elemental silicon, Cd_Si defect, charge 0, spin 1, about C3v symmetry, nucleus: Cd with 4 Si at 2.47 to 2.58 Å, part of the defect, 2.57 Å from the atom with the most spin by PBEsol on HSE06 geometries (remark: the ground state is unsure) -> atomic spin population (Voronoi partitioning) 0.189 electrons
alpha-aluminium oxide, C_Al defect, charge 0, spin 1/2, about C3 symmetry, nucleus: Al with 6 O at 1.76 to 2.19 Å, 2.95 Å from the atom with the most spin, mean of 3 alike by r2SCAN on HSE06 geometries -> atomic spin population (Voronoi partitioning) 0.003 electrons
tetragonal rutile stannic oxide, Ti_Sn defect, charge +1, spin 1/2, about C2v symmetry, nucleus: Sn with 6 O at 2.02 to 2.20 Å, 2.2 Å from the atom with the most spin, mean of 2 alike by DD-PBE0 on HSE06 geometries -> atomic spin population (Voronoi partitioning) -0.006 electrons
α-quartz silicon dioxide, Ag_Si defect, charge -2, spin 1/2, about C2 symmetry, nucleus: Ag with 4 O at 1.98 to 2.19 Å, part of the defect and with the most spin by r2SCAN on HSE06 geometries -> atomic spin population (Voronoi partitioning) 0.535 electrons
hafnium zirconate (space group Pc), V_O–V_O, polar orthorhombic phase, Hf and Zr in alternate (001) planes, charge -1, spin 1/2, on the O site with 2 Hf and 2 Zr at a mean 2.19 Å and the O site with 2 Hf and 2 Zr at a mean 2.19 Å, about C1 symmetry, nucleus: Zr with 5 O at 2.12 to 2.28 Å, with the most spin by HSE06 hybrid DFT (remark: this charge is never the stable one) -> atomic spin population (Voronoi partitioning) 0.390 electrons, PAW-sphere s spin population of the atom 0.026 electrons, site-projected net spin of p character (PAW sphere) 0.001 electrons, d-orbital spin population in the atom's PAW sphere 0.227 electrons, f-orbital spin population in the atom's PAW sphere 0.001 electrons
beta-trisilicon tetranitride, V_N–C_Si, charge -2, spin 1/2, on the N site with 3 Si at a mean 1.74 Å, about C1 symmetry, nucleus: Si with 4 N at 1.72 to 1.73 Å, 2.59 Å from the atom with the most spin by DD-PBE0 on HSE06 geometries -> atomic spin population (Voronoi partitioning) 0.020 electrons
4H-carborundum, V_C–P_Si, 4H polytype, charge +2, spin 1/2, on the quasi-cubic site of C and the quasi-cubic site of Si, about C3v symmetry, nucleus: Si with 4 C at 1.87 to 1.88 Å, 5.16 Å from the atom with the most spin by DD-PBE0 on HSE06 geometries -> atomic spin population (Voronoi partitioning) 0.005 electrons
m-hafnium dioxide, V_Hf defect, charge -1, spin 1/2, about C1 symmetry, nucleus: Hf with 7 O at 2.04 to 2.36 Å, 3.3 Å from the atom with the most spin by HSE06 hybrid DFT (remark: the state is in doubt) -> atomic spin population (Voronoi partitioning) -0.001 electrons, d-orbital spin population in the atom's PAW sphere -0.001 electrons